Q: What does r2SCAN+rVV10//rev-vdW-DF2 give for the elementary step SiHN(C(CH3)(NCH3))(CH3)* → SiN(C(CH3)(NCH3))(CH3)* + H* on the nickel-terminated (100) surface of δ-Ni2Si (lattice parameters b < a < c) (remark: the same calculation in rev-vdW-DF2 missed its lab check; the surface itself rearranges)?
A: The activation barrier from the adsorbed reactant is 0.33 eV.

Q: What does r2SCAN+rVV10//rev-vdW-DF2 give for W(CH3)2(a) → W(CH2)(CH3)(a) + H(a) on the W(110) facet (remark: the same calculation in rev-vdW-DF2 missed its lab check)?
A: The activation barrier from the adsorbed reactant is 0.43 eV.

Task: estimate the r2SCAN+rVV10//rev-vdW-DF2 result for the surface reaction SiH(CH3)2_ads → SiHCH3_ads + CH3_ads over Ru(0001) (remark: the same calculation in rev-vdW-DF2 missed its lab check).
Answer: activation barrier from the adsorbed reactant 0.40 eV

Q: What does r2SCAN+rVV10//rev-vdW-DF2 give for the reaction CHCC* → CH* + C2* on Mo/Si-terminated tetragonal MoSi2(110) (remark: the same calculation in rev-vdW-DF2 missed its lab check; the saddle has no imaginary mode on a rigid slab; a much lower path may exist)?
A: The activation barrier from the adsorbed reactant is 1.34 eV.

Q: What does optB88-vdW//rev-vdW-DF2 give for the reaction AlH* → Al* + H* on Cu(111) (remark: the same calculation in rev-vdW-DF2 missed its lab check)?
A: The activation barrier from the adsorbed reactant is 0.60 eV.

Task: estimate the r2SCAN+rVV10//rev-vdW-DF2 result for the reaction CH3O* → HCHO* + H* on Mo(110) (remark: the same calculation in rev-vdW-DF2 missed its lab check).
Answer: activation barrier from the adsorbed reactant 0.88 eV

Task: estimate the optB88-vdW//rev-vdW-DF2 result for ring-opening reaction of cyclo[CH(O)CHCHCHCH]* to adsorbed CHCHCHCHCHO over Ir(111) (remark: the same calculation in rev-vdW-DF2 missed its lab check).
Answer: activation barrier from the adsorbed reactant 0.77 eV

Q: What does r2SCAN+rVV10//rev-vdW-DF2 give for the reaction Mo((CH3)3CN)2(NH)* → Mo((CH3)3CN)2* + NH* on Mo/N-terminated β-Mo2N(001) (remark: the same calculation in rev-vdW-DF2 missed its lab check)?
A: The activation barrier from the adsorbed reactant is 1.21 eV.

Task: estimate the rev-vdW-DF2 result for N(CH3)2(ads) → CH3NCH2(ads) + H(ads) on Al-terminated Al3Ti(110) (remark: this method missed its lab check).
Answer: activation barrier from the adsorbed reactant 1.24 eV

Task: estimate the optB88-vdW//rev-vdW-DF2 result for the OH(a) → H(a) + O(a) dissociation step on the N/Ti-terminated TiN(100) facet (remark: the same calculation in rev-vdW-DF2 missed its lab check).
Answer: activation barrier from the adsorbed reactant 1.13 eV

Q: What does RPBE//rev-vdW-DF2 give for Al(C2H5)Cl dissociation into AlCl and C2H5 on the Al-terminated (110) surface of γ-TiAl?
A: The activation barrier from the adsorbed reactant is 0.43 eV.

Q: What does rev-vdW-DF2 give for scission of SiHN(CH3)2* into SiN(CH3)2* and H* on the (011) face of IrSi terminated by Si (axes b < a < c) (remark: this method missed its lab check; the saddle has no imaginary mode on a rigid slab)?
A: The activation barrier from the adsorbed reactant is 1.03 eV.

Q: What does optB88-vdW//rev-vdW-DF2 give for CH3C(CH)N(ads) → CH2C(CH)N(ads) + H(ads) on Si-terminated CoSi2(111) (remark: the same calculation in rev-vdW-DF2 missed its lab check)?
A: The activation barrier from the adsorbed reactant is 1.23 eV.

Task: estimate the r2SCAN+rVV10//rev-vdW-DF2 result for CHCHCH(ads) → C2H2(ads) + CH(ads) on RhSi(011) with Si termination, MnP structure type, axes b < a < c (remark: the same calculation in rev-vdW-DF2 missed its lab check).
Answer: activation barrier from the adsorbed reactant 2.20 eV

Task: estimate the rev-vdW-DF2 result for the elementary reaction Al(CH3CH(CH2)CH3)3(ad) → Al(CH3CH(CH2)CH3)2(ad) + CH3CH(CH2)CH3(ad) on NiAl(110) (Al/Ni-terminated) (remark: this method missed its lab check).
Answer: activation barrier from the adsorbed reactant 0.08 eV and energy of the transition state relative to the gas-phase reactant -1.17 eV

Task: estimate the RPBE//rev-vdW-DF2 result for the elementary step AlI2* → AlI* + I* at the Al/Co-terminated (110) surface of CoAl (remark: a bond is so stretched that an adsorbate may be little more than its pieces).
Answer: activation barrier from the adsorbed reactant 0.16 eV